DFT results

atomic N adsorbed on α-cristobalite SiO2(101) with 4.9 Si-CH3 per nm², coverage of 0.61 × 10¹⁴ cm⁻²; HSE06-D3//r2SCAN+rVV10 (remark: not checked against measurements; at best metastable, as a reacted form is lower in r2SCAN+rVV10); ΔE_ads (negative means binding) -0.06 eV; ΔE_ads relative to ½ N₂(g) 4.85 eV